Calculated properties

With HSE06, we obtain for a Si-on-Hf antisite adjacent to a Si-on-Hf antisite (Si_{Hf}–Si_{Hf}) in hafnon (hafnium silicate) (charge -1, spin 1/2, about C1 symmetry, nucleus: O with 2 Si at 1.66 to 1.68 Å and 1 Hf at 2.51 Å, 2.9 Å from the atom with the most spin) (remark: this charge is never the stable one) a PAW-sphere p spin population of the atom of 0.022 electrons.

Calculations on a Se atom (bonded to 3 W at 2.49 to 2.51 Å; 3.5 Å from the defect's centre; 1.4 Å into the monolayer WSe2 from the other interface) at a Se vacancy (charge -2; 1.6 Å into the monolayer WSe2 from the interface) in a stack of a-HfO₂ on monolayer WSe₂ with r2SCAN ΔSCF on HSE06+D3(BJ) geometries (remark: atoms' shifts narrowly missed their lab check; one small model of the interface) yield a Se 3d chemical shift relative to the same atom in the absence of the defect of -0.89 eV.

Calculations on the etch step Cl2(g) → Cl (held as an anion, near the surface but with no covalent bond to it) + Cl (on the site's neighbour Si), with the surface's Si-Si parted, and Si-H formed (the first reaction of Cl2 near the Si-Si chain bond of (*Si)(*SiH)2SiH) on slab of Si(110) whose top-layer atoms are each capped with one H (1.25 nm² cell) with HSE06-D3(BJ)//r2SCAN+rVV10 (remark: not checked against measurements) yield a binding energy of the reactant to the surface (negative if bound) of -0.19 eV.

With r2SCAN+rVV10, we obtain for the O₃/anatase TiO₂(001) adsorption system with a bare substrate (coverage 0.78 per nm², reacted: split into O2 (on O and Ti) and O (on O and Ti), 1 O-O bond opened) (remark: the real surface's reconstruction is left out; the surface is metastable, as it has a lower form; other products may be lower) an adsorption energy of the reacted state relative to the gas-phase molecule (negative if exothermic) of -2.15 eV.

Calculations on Sn–O bond cleavage in Sn(OH)₃-OSn(OH)₃ (SnO₂ cluster model) by HF₂⁻ and NH₄⁺ in aqueous solution (3 further explicit waters, etchant at 1 mol/L, its parts already together, a path on which the metal first binds the new group) with ωB97M-V/SMD//B3LYP-D4 (remark: this method missed its lab check; the metal has fewer neighbors than in many solids, so may react far more easily than its film; the metal may hold too few waters; ωB97M-V's barriers on metals are below measured ones; forms with a further bridge, which can be much lower, were left out) yield a log10 of the pseudo-first-order Eyring rate constant per bond in s⁻¹ at 25 °C and 1 mol/L preassociated etchant of 4.1.

With r2SCAN + transition-state theory, we obtain for interstitial H in non-crystalline SnO₂ (mean over sites) (remark: a learned potential made the glass; not checked against measurements; only 6 of 18 sites gave a value; in r2SCAN it would probably ionise first at some sites) a log10 k_hop(100 °C) in s⁻¹, minimum-Ea H migration between metal cations, defect charge -1 of 2.2, a log10 k_hop(250 °C) in s⁻¹, minimum-Ea H migration between metal cations, defect charge -1 of 5.2 and a log10 k_hop(400 °C) in s⁻¹, minimum-Ea H migration between metal cations, defect charge -1 of 6.8.

Calculations on Pca2₁ HfO₂ with Y on 3.12% and V on 3.12% of the cation sites (stress-free, one quasi-random Hf30YVO64 cell, single domain, axis 1 the long one and 3 along the polarization as counted from fluorite) with r2SCAN+rVV10 (remark: not checked against measurements) yield an elastic modulus C44 of 91 GPa, an elastic modulus C55 of 85 GPa and an elastic modulus C66 of 127 GPa.

With PBEsol on HSE06 geometries, we obtain for a Pd-on-Ga substitution (Pd_{Ga}) in β-gallium(III) oxide (charge 0, spin 1/2, on the Ga site with 6 O at a mean 2.00 Å, about C1 symmetry, nucleus: O with 3 Ga at 1.85 to 2.02 Å and 1 Pd at 2.23 Å, 2.23 Å from the atom with the most spin) a ¹⁷O isotropic hyperfine coupling constant of -70.5 MHz, a ¹⁷O dipolar hyperfine coupling T (A∥ = a_iso + 2T) of -20.7 MHz, a ¹⁷O quadrupole coupling constant of -2.37 MHz and an integrated spin magnetization in the atom's Voronoi volume of 0.132 electrons.

Calculations on SiHCl3 adsorbed on bare MgO(100) (coverage 0.71 per nm², intact) with r2SCAN+rVV10 (remark: a bond of the surface opens) yield a closest bonding distance of adsorbate Cl to surface Mg of 2.49 angstrom, a closest bonding distance of adsorbate Si to surface O of 1.66 angstrom, a largest Si-Cl bond length change, adsorbed minus free molecule of 0.260 angstrom and a largest Si-H bond length change, adsorbed minus free molecule of 0.004 angstrom.

With r²SCAN, we obtain for chlorine incorporated in place of oxygen in an amorphous In-Zn-O network (In-to-Zn ratio of 1 to 3) (mean over sites) (remark: a learned potential made the glass; not checked against measurements; a lower hop is often missed; one hop doesn't show how mobile it is) a lowest Em for one Cl hop, q = +1 of 1.91 eV.

Calculations on AlP (F-43m) with C on 3.12% of the P sites (7.6×10²⁰ cm⁻³) (periodic array of neutral dopants, at the undoped r2SCAN lattice, no spin-orbit coupling) with LAK on r2SCAN geometries (remark: not checked against measurements) yield a dopant-induced VB edge shift (host-core reference) of 0.082 eV, a Bloch spectral weight of the VB edge of 99 %, a proportion of the VBM wavefunction residing on C of 2.4 %, a doping-induced conduction band edge shift (aligned at the host cores) of 0.069 eV, a spectral weight PKm(k) of the conduction band edge state of 99 % and a C contribution to the conduction band minimum of 0.7 %.

Calculations on the etch step (*O)3SiCl + HF(g) + H2O(g) → (*O)2SiClF + *OH + H2O(g) (HF breaking the Si-O back bond, with H2O as the proton's relay) on SiO₂(101) (α-cristobalite, 4.9 Cl/nm²) (1.63 nm² cell) with RPBE//r2SCAN+rVV10 (remark: not checked against measurements; a better way to the gas may need less; the product is barely a minimum) yield a desorption energy of the gas-phase product of -0.04 eV.

With r2SCAN+rVV10, we obtain for the reaction Sb(CH3)3(g) → Sb(CH3)2* + CH3* (dissociative adsorption) at the two atoms of one dimer (bare As and bare As) on clean GaAs(001)-β2(2×4) (the dimer is a top one, 2.55 nm² cell) (remark: not checked against measurements; the adsorbed state is at another site) a binding energy before reaction (negative if bound) of -1.21 eV.

Calculations on an N atom (in C8H25N4Zr; bonded to H, 2 C and Zr) of reacted Zr(NMe2)4 (turned into C8H25N4Zr (with H from the slab, on O)) on amorphous Al₂O₃ with 7.2 OH groups/nm² (coverage 0.45 per nm²) with HSE06 ΔSCF on r2SCAN+rVV10 geometries (remark: its lab check passed, but had no case like this; one small patch, and a learned potential made the glass; the surface is metastable, as it has a lower form; other products may be lower) yield an EB(N 1s) (adsorbate-free surface E_vac = 0, calibrated to one experimental line) of 404.49 eV.

Calculations on interstitial N (2.0 Å into the amorphous SiO2 from the electrode's outer plane; nearest its centre are N at 0.0 Å, Si at 1.7 Å and Ta at 1.8 Å) in a stack of amorphous SiO2 between TaN(001) electrodes with 4.0 more O per nm² with PBEsol on r2SCAN geometries (remark: atoms' shifts narrowly missed their lab check; one small model of the interface; atoms move off their sites) yield a defect-induced Si 2p core-level binding-energy shift without final-state effects, for an individual atom 1.7 Å from the defect centre of -0.50 eV, a defect-induced Ta 4f core-level binding-energy shift without final-state effects, for an individual atom 1.8 Å from the defect centre of -0.13 eV, an initial-state contribution to the defect-induced O 1s binding-energy shift ΔEB, averaged over 2 atoms 2.7 Å from the defect center (algebraically lower of 2 distinct shifts at that distance) of -0.49 eV, a defect-induced chemical shift of the oxygen 1s binding energy (initial state, one atom, higher-valued of 2 environments at 2.7 Å from the defect centre) of -0.07 eV, a defect-induced O 1s core-level binding-energy shift without final-state effects, for an individual atom 2.9 Å from the defect centre of -0.09 eV and an initial-state contribution to the defect-induced N 1s binding-energy shift ΔEB of an individual atom 3.0 Å from the defect center (algebraically lower of 2 distinct shifts at that distance) of -0.46 eV.

With RPBE-D3//r2SCAN+rVV10, we obtain for B₂H₆ adsorbed on GaN(0001) with OH on 3/4 of the top Ga atoms and H₂O on the remaining 1/4 (coverage 0.95 per nm², intact) (remark: not checked against measurements; the slab has an unscreened polarization field; the surface is metastable, as it has a lower form; at best metastable, as a reacted form is lower in r2SCAN+rVV10) an adsorption energy, negative when adsorption is favourable of -0.28 eV.